Computed values

Formula  Space group  System  Functional  Remark  Result
gaseous Ru(PF3)3  -  name: tris(trifluorophosphine)ruthenium  r2SCAN-D4//ωB97X-D3(BJ)  not checked against measurements  anion vertical detachment energy 3.19 eV
fluorinated monoclinic ZrO2(-111), with 18.0 F per nm²  -  recoil ejection of O from the surface, kick along the outward normal to the O atom, which has 3 O-Zr bonds to the surface and lies 1.89 Å below the highest atom, 1.33 nm² cell at 0 K  DFT-r2SCAN  not checked against measurements  frozen-atom removal energy (to take neutral O far away with every atom frozen) 9.50 eV
gas-phase ion-pair formation e⁻ + C6H5Cl → Ph⁺ + Cl⁻ + e⁻  -  parent molecule: chlorobenzene  r2SCAN-D4//ωB97X-D3(BJ)  not checked against measurements  thermochemical threshold energy at 0 K 8.69 eV
hexagonal wurtzite GaN containing scandium on 16.7% of cation sites, arranged as whole columns along [0001]  -  stress-free, Ga40Sc8N48 cell, uniform polarization reversal through the layered hexagonal structure  DFT-PBEsol  -  spontaneous polarization (half the charge switched along c) 125.4 μC/cm²
amorphous In-Ga-Zn oxide (In:Ga:Zn = 5:1:3)  -  In atom (bonded to 5 O at 2.03 to 2.24 Å), defect-free, quenched sample 3  HSE06 on r2SCAN geometries  such values missed their lab check, which had only other elements; a learned potential made the glass  quadrupole coupling C_Q of ¹¹⁵In -168 MHz
Nb  Im-3m, No. 229  exchange of a solute Si atom with a neighboring Nb vacancy, 2.86 Å jump with fractional vector 0.5, 0.5, 0.5  RPBE  not checked against measurements  energy barrier 0.66 eV
bare amorphous InGaZnO4  -  etch step *In + *OH + HF(g) → *In-F + H2O(g) (HF turning OH into H2O, with its F going to In; once the site has reacted with 1 HF), 1.16 nm² cell  rev-vdW-DF2//r2SCAN+rVV10  not checked against measurements; one patch of a glass that a learned potential made  adsorption energy before reaction (negative if bound) -0.40 eV; reaction energy (from the separated reactants to the separated products) -0.02 eV; reaction energy (from the separated reactants to the adsorbed products, before desorption) -0.34 eV; desorption energy of the gaseous product 0.33 eV
a free-standing (101) film of 5 cation layers cut from tetragonal (P42/nmc) HfO2  -  indexed on a 3.6 × 3.6 × 5.2 Å cell, bare  r2SCAN+rVV10  not checked against measurements; it may have no barrier to the lower form; only metastable; the k-mesh can miss a band edge  ionisation energy (mean of both faces) 7.16 eV; electron affinity (mean of both faces) 2.39 eV; computed band gap (counting any surface states) 4.77 eV
β-Si3N4(10-10) terminated with 4.5 NH2/nm² and 4.5 NH/nm²  -  etch step (*N)2SiF2 + HF(g) + NH3(g) → (*N)SiF3 + *NH + NH3(g) (HF breaking the Si-N back bond, with NH3 as the proton's relay; once the site has reacted with 1 HF), 1.32 nm² cell  rev-vdW-DF2//r2SCAN+rVV10  not checked against measurements; other bonds change too  reaction energy (from the separated reactants to the separated products, at the best site found) -1.08 eV
PH adsorbed on Al-terminated θ-CuAl2(001)  -  -  rev-vdW-DF2  -  shortest bond from adsorbate P to surface Al 2.38 Å; P-H bond length within the adsorbate 1.43 Å
isolated neutral S–I atom pair  -  lowest electronic state found  scalar-relativistic r2SCAN  -  energy of the next electron configuration found above the lowest (0.8 Å apart) 0.43 eV; energy of the next electron configuration found above the lowest (0.9 Å apart) 0.45 eV; energy of the next electron configuration found above the lowest (1 Å apart) 0.86 eV
isolated neutral Cl–Cd atom pair  -  lowest electronic state found, relative to the separate atoms  scalar-relativistic Hartree-Fock  not checked against measurements  interaction energy (1.3 Å apart) 36.20 eV; interaction energy (1.4 Å apart) 23.92 eV; interaction energy (1.5 Å apart) 15.38 eV; interaction energy (1.6 Å apart) 9.456 eV; interaction energy (1.8 Å apart) 2.626 eV; interaction energy (2 Å apart) -0.370 eV